Calculated properties

r2SCAN+rVV10 run on AgAlTeS (I212121) finished: m*_DOS (electrons) = 0.23 mₑ, effective density of states at the conduction band edge at room temperature = 2.8e+18 cm^-3, energy separation between the two lowest conduction bands = 1.39 eV, m_h = 0.62 mₑ, hole DOS mass m_dh = 0.67 mₑ, effective density of states at the valence band edge at room temperature = 1.4e+19 cm^-3
r2SCAN meta-GGA run on Bi3O3(PO4) (C2/m) finished: m*_DOS (electrons) = 0.62 mₑ, effective density of states at the conduction band edge at room temperature = 1.2e+19 cm^-3, energy separation between the two lowest conduction bands = 0.67 eV, m_h = 4.2 mₑ, hole DOS mass m_dh = 4.8 mₑ, effective density of states at the valence band edge at room temperature = 2.6e+20 cm^-3
r2SCAN+rVV10 run on Ba4BiPBr2 (P2/m) finished: m*_DOS (electrons) = 0.90 mₑ, effective density of states at the conduction band edge at room temperature = 2.1e+19 cm^-3, energy separation between the two lowest conduction bands = 0.00 eV, m_h = 0.95 mₑ, hole DOS mass m_dh = 2.2 mₑ, effective density of states at the valence band edge at room temperature = 8.4e+19 cm^-3
r2SCAN meta-GGA run on AuCrSe2 (R-3m) finished: m*_DOS (electrons) = 2.2 mₑ, effective density of states at the conduction band edge at room temperature = 8.4e+19 cm^-3, splitting between the lowest CB and the next like-spin CB = 0.67 eV, m_h = 0.55 mₑ, hole DOS mass m_dh = 0.89 mₑ, effective density of states at the valence band edge at room temperature = 2.1e+19 cm^-3
r2SCAN meta-GGA run on K2MgPd2O6 (C2/m) finished: m*_DOS (electrons) = 4.2 mₑ, effective density of states at the conduction band edge at room temperature = 2.2e+20 cm^-3, energy separation between the two lowest conduction bands = 0.35 eV, m_h = 2.2 mₑ, hole DOS mass m_dh = 3.0 mₑ, effective density of states at the valence band edge at room temperature = 1.3e+20 cm^-3
r2SCAN+U run on TlMn2SnO6 (P1) finished: m*_DOS (electrons) = 0.30 mₑ, effective density of states at the conduction band edge at room temperature = 4.1e+18 cm^-3, splitting between the lowest CB and the next like-spin CB = 1.29 eV, m_h = 6.1 mₑ, hole DOS mass m_dh = 8.0 mₑ, effective density of states at the valence band edge at room temperature = 5.7e+20 cm^-3
r2SCAN+rVV10 run on C30H22Co2N4O10 (P-1) finished: m*_DOS (electrons) = 13 mₑ, effective density of states at the conduction band edge at room temperature = 1.2e+21 cm^-3, splitting between the lowest CB and the next like-spin CB = 0.22 eV, hole DOS mass m_dh = 22 mₑ, effective density of states at the valence band edge at room temperature = 2.6e+21 cm^-3, separation of the two highest valence bands in the VBM spin channel = 0.02 eV
r2SCAN+rVV10 run on Rb2SrI3Br (Immm) finished: m*_DOS (electrons) = 0.37 mₑ, effective density of states at the conduction band edge at room temperature = 5.6e+18 cm^-3, energy separation between the two lowest conduction bands = 0.35 eV, m_h = 2.8 mₑ, hole DOS mass m_dh = 4.6 mₑ, effective density of states at the valence band edge at room temperature = 2.5e+20 cm^-3
r2SCAN meta-GGA run on PbAs2O4 (P21/c) finished: m*_DOS (electrons) = 1.0 mₑ, effective density of states at the conduction band edge at room temperature = 2.6e+19 cm^-3, energy separation between the two lowest conduction bands = 0.24 eV, m_h = 1.5 mₑ, hole DOS mass m_dh = 2.1 mₑ, effective density of states at the valence band edge at room temperature = 7.5e+19 cm^-3
r2SCAN meta-GGA run on BaO3 (Aea2) finished: m*_DOS (electrons) = 1.3 mₑ, effective density of states at the conduction band edge at room temperature = 3.9e+19 cm^-3, energy separation between the two lowest conduction bands = 0.25 eV, m_h = 2.7 mₑ, hole DOS mass m_dh = 2.6 mₑ, effective density of states at the valence band edge at room temperature = 1.1e+20 cm^-3
r2SCAN+rVV10 run on LiCa2NpSe4 (P2/m) finished: m*_DOS (electrons) = 0.31 mₑ, effective density of states at the conduction band edge at room temperature = 4.4e+18 cm^-3, splitting between the lowest CB and the next like-spin CB = 1.14 eV, opposite-spin CB edge relative to the overall CB minimum = 0.46 eV, m_h = 0.53 mₑ, hole DOS mass m_dh = 1.5 mₑ
r2SCAN+rVV10 run on Cs2Ce2USe6 (C2/m) finished: m*_DOS (electrons) = 13 mₑ, effective density of states at the conduction band edge at room temperature = 1.2e+21 cm^-3, splitting between the lowest CB and the next like-spin CB = 0.11 eV, hole DOS mass m_dh = 24 mₑ, effective density of states at the valence band edge at room temperature = 3e+21 cm^-3, separation of the two highest valence bands in the VBM spin channel = 0.02 eV
r2SCAN meta-GGA run on LiAg2VO4 (I-4) finished: m*_DOS (electrons) = 0.79 mₑ, effective density of states at the conduction band edge at room temperature = 1.8e+19 cm^-3, energy separation between the two lowest conduction bands = 1.11 eV, m_h = 3.7 mₑ, hole DOS mass m_dh = 12 mₑ, effective density of states at the valence band edge at room temperature = 1e+21 cm^-3
r2SCAN meta-GGA run on SrAlB3O7 (Cmme) finished: m*_DOS (electrons) = 0.80 mₑ, effective density of states at the conduction band edge at room temperature = 1.8e+19 cm^-3, energy separation between the two lowest conduction bands = 0.53 eV, m_h = 1.9 mₑ, hole DOS mass m_dh = 3.0 mₑ, effective density of states at the valence band edge at room temperature = 1.3e+20 cm^-3
r2SCAN meta-GGA run on Ca2HgOsO6 (R3) finished: m*_DOS (electrons) = 6.9 mₑ, effective density of states at the conduction band edge at room temperature = 4.5e+20 cm^-3, splitting between the lowest CB and the next like-spin CB = 0.42 eV, m_h = 8.0 mₑ, hole DOS mass m_dh = 9.8 mₑ, effective density of states at the valence band edge at room temperature = 7.7e+20 cm^-3
r2SCAN+rVV10 run on Rb6O2Se (P31m) finished: m*_DOS (electrons) = 0.35 mₑ, effective density of states at the conduction band edge at room temperature = 5.2e+18 cm^-3, energy separation between the two lowest conduction bands = 2.19 eV, m_h = 18 mₑ, hole DOS mass m_dh = 9.8 mₑ, effective density of states at the valence band edge at room temperature = 7.7e+20 cm^-3